Formula; Case; Functional; Remark; Result
amorphous ternary oxide containing indium and zinc in a mole ratio of 1 to 5; "Zn atom (bonded to 4 O; 3.90 Å from the defect) at an O vacancy with one H 4.0 Å away (charge -1; as H on metal; the missing O was bonded to 4 Zn; the metals nearest to the vacant site are In at 1.9 Å, Zn at 2.0 Å, Zn at 2.0 Å, Zn at 2.0 Å and In at 3.2 Å)"; LAK on r²SCAN geometries; "such values missed their lab check; a learned potential made the glass; it may ionize in a larger cell; metals trap two of the electrons, and in HSE06 such forms are almost never as stable as charge +1"; C_Q(⁶⁷Zn) 33.8 MHz
amorphous Ga-Zn oxide (Ga:Zn = 1:5); "Zn atom (bonded to 4 O; 3.22 Å from the defect) at an O vacancy holding one H (charge -1; as H on metal; the missing O was bonded to 4 Zn; nearest metals Zn at 1.6 Å, Zn at 1.8 Å, Zn at 1.8 Å, Zn at 2.5 Å and Zn at 3.4 Å)"; r²SCAN; "such values missed their lab check; a learned potential made the glass; metals trap two of the electrons, and in HSE06 such forms are almost never as stable as charge +1"; "C_Q(⁶⁷Zn) -18.8 MHz; quadrupolar asymmetry parameter ηQ 0.35"
amorphous ternary oxide containing indium and zinc in a mole ratio of 1 to 2; "Zn atom (bonded to 4 O; 3.84 Å from the defect) at an O vacancy holding one H (charge +1; as H on metal; the missing O was bonded to 2 In and 1 Zn; nearest metals Zn at 1.8 Å, In at 2.0 Å, In at 2.3 Å, In at 3.2 Å and Zn at 3.5 Å)"; r²SCAN; "such values missed their lab check; a learned potential made the glass"; "C_Q(⁶⁷Zn) 19.1 MHz; quadrupolar asymmetry parameter ηQ 0.71"
amorphous ternary oxide containing gallium and zinc in a mole ratio of 1 to 2; "Zn atom (bonded to 4 O; 2.76 Å from the defect) at an O vacancy (charge +2; the missing O was bonded to 1 Ga and 3 Zn; nearest metals Zn at 2.5 Å, Zn at 2.7 Å, Zn at 2.8 Å, Zn at 2.9 Å and Ga at 3.0 Å)"; LAK on r²SCAN geometries; "such values missed their lab check; a learned potential made the glass; includes a lasting rearrangement of the glass"; C_Q(⁶⁷Zn) 36.8 MHz
amorphous indium gallium zinc oxide with an atomic ratio of In:Ga:Zn = 2:1:3; "Zn atom (bonded to 4 O; 3.13 Å from the defect) at an O vacancy holding one H (charge -1; as H on metal; the missing O was bonded to 1 In and 3 Zn; nearest metals In at 1.6 Å, Zn at 2.0 Å, Zn at 2.0 Å, Zn at 2.2 Å and Zn at 3.1 Å)"; r²SCAN; "such values missed their lab check; a learned potential made the glass; it may ionize in a larger cell; metals trap two of the electrons, and in HSE06 such forms are almost never as stable as charge +1"; "C_Q(⁶⁷Zn) 17.8 MHz; quadrupolar asymmetry parameter ηQ 0.27"